Simulation summary

| Crystal | Space group | System | Theory | Remark | Result |
|---|---|---|---|---|---|
| reaction Ni(tmeda)Cl2* → Ni(CH3N(CH3)CH2CHN(CH3)CH3)Cl2* + H* on Ni(111) | - | tmeda: tetramethylethylenediamine | harmonic transition-state theory on optB88-vdW//rev-vdW-DF2 | the same calculation in rev-vdW-DF2 missed its lab check on barriers; the barrier may be far too high, as the path may not begin at the reactant's lowest pose; it probably has a faster way to split; only an estimate, as no saddle converged | log10 of the forward rate constant in s⁻¹ at 200 °C -2.9; log10 of the forward rate constant in s⁻¹ at 300 °C -0.2; log10 of the forward rate constant in s⁻¹ at 400 °C 1.7; log10 of the site-normalized backward rate constant in s⁻¹ at unit coverages, 300 °C -6.2; log10 of the reaction probability per gas-surface collision at 300 °C 0.0 |
| the aqueous cleavage of the Si-O bond of Si(CH3)(OH)2-OSiH3 (a cluster model of a low-k organosilicate) by OH⁻ | - | 6 further explicit waters, etchant at 1 mol/L, associative path | r2SCAN-D4/SMD//B3LYP-D4 | this method missed its lab check; the change with temperature is unreliable | lg(k/s⁻¹) per bond from Eyring theory at 80 °C and c(etchant) = 1 mol/L 3.4 |
| one H2 molecule on a freestanding defect-free 1H-MoS2 single layer | - | dissociated and chemisorbed | HSE06-D3(BJ) on r2SCAN+rVV10 geometries | one such state, which may not be the lowest | calculated electronic bandgap at the Gamma point (periodic sheet, 81 atoms) 1.19 eV |
| (2×2)-O/Ru(0001), 0.25 ML in hcp hollow sites | - | band of the up-and-down vibration of H bonded to three Ru (one mode per cell) at the reacting site after the step Pt(MeCp)Me3 → C9H15Pt* + H* (Pt(MeCp)Me3 dissociates at a C-H bond of the ring's methyl), 1.0 nm² cell | rev-vdW-DF2 | such values missed their lab check in r2SCAN+rVV10; the product may have lower forms | vibrational frequency in the harmonic approximation 1197 1/cm |
| Al-site Zn near the a-Al2O3/a-InGa3Zn2O8 interface | - | 5.2 Å into the amorphous Al2O3 from interface 1, at a site bonded to 6 O | HISS | one site in one model; shallow levels aren't counted | stable charge state at the a-InGa3Zn2O8 VBM 0.00 e; stable charge state at the CBM of amorphous InGa3Zn2O8 -1 e |
| K adatom on freestanding monolayer 1T-HfSe2 | - | - | rev-vdW-DF2 | a shallow level, mostly set by the cell's size; depends on the cell's size; such values missed their lab check | (+1/0) level relative to the valence band maximum 0.38 eV; (+1/0) level's depth below the conduction band minimum 0.18 eV; absolute (+1/0) transition level (vacuum level = 0) -5.31 eV |
| In-Ga-Zn oxide (amorphous, 2:1:3 metal atomic ratio) | - | O atom (bonded to 1 In, 1 Ga and 2 Zn; to 1 Ga and 2 Zn without the defect; 2.92 Å from the defect) at an O vacancy (charge +2; the missing O was bonded to 1 Ga and 2 Zn; nearest metals Zn at 2.0 Å, Ga at 2.4 Å, Zn at 2.7 Å, Zn at 2.8 Å and Ga at 3.3 Å) | r2SCAN meta-GGA | such values missed their lab check; a learned potential made the glass; includes a lasting rearrangement of the glass | ¹⁷O NMR quadrupolar coupling parameter C_Q -2.19 MHz; EFG asymmetry parameter η 0.51 |
| a-HfO2 (6.7 F/nm²) | - | C atom (bonded to 2 H, C and Zn) of intact adsorbed ZnEt2, coverage 0.84 per nm² | HSE06 ΔSCF on r2SCAN+rVV10 geometries | its lab check passed, but had no case like this; one small patch, and a learned potential made the glass; the surface is metastable, as it has a lower form; a bond of the surface opens | C 1s binding energy (referenced to the vacuum level of the adsorbate-free surface, calibrated to one measured line) 289.21 eV |
| In-Ga-O in the amorphous phase (In:Ga at. ratio 2:1) | - | Ga atom (bonded to 6 O; 3.39 Å from the defect) at interstitial H (charge -1; as H on metal; nearest metals In at 1.9 Å, In at 1.9 Å, Ga at 2.3 Å, In at 3.2 Å and Ga at 3.3 Å) | r2SCAN meta-GGA | not checked against measurements; a learned potential made the glass; usually not the lowest form at this charge; without the cell's charged background, about 0.2 eV higher per unit of positive charge; with the core hole its sign may differ | Ga 1s XPS binding energy shift (initial-state approximation) referenced to the mean of all Ga sites in the defect-free film -0.53 eV; initial-state gallium 1s core-electron binding energy minus that of the same atom without the defect 0.17 eV |
| isolated tantalum adatom on the (111) surface of copper subjected to 3% tensile biaxial strain | - | - | r2SCAN+rVV10 | - | closest Cu separation at the energetically most favourable adsorption site 2.39 angstrom; vertical adatom height in the most favourable adsorption site, referenced to the clean surface's outermost atom 1.73 angstrom; Bader charge at the most stable site 0.65 e; magnitude of the adatom's Hirshfeld magnetic moment (spin only) at the lowest-energy site 1.93 Bohr magnetons |
| O3≡Si• dangling bond near the SiO2/Si0.75Ge0.25(110) interface, with the Si0.75Ge0.25 pseudomorphically strained to Si | - | 4.3 Å into the amorphous SiO2 from interface 2, total charge 0, reaction: Si-H + HCl → Si-Cl + H2 | r2SCAN+rVV10 | one path at one site in one model; not checked against measurements | reverse barrier 2.50 eV |
| 4H-SiC | P6_3mc | substitutional Sc impurity at the Si site adjacent to a substitutional Be impurity at the Si site, 4H polytype, charge 0, spin 1/2, on the quasi-cubic site of Si and the quasi-cubic site of Si, about C1 symmetry, nucleus: Si with 4 C at 1.85 to 1.90 Å, 4.01 Å from the atom with the most spin, mean of 2 alike | r2SCAN on HSE06 geometries | - | local spin population from Voronoi analysis 0.007 electrons |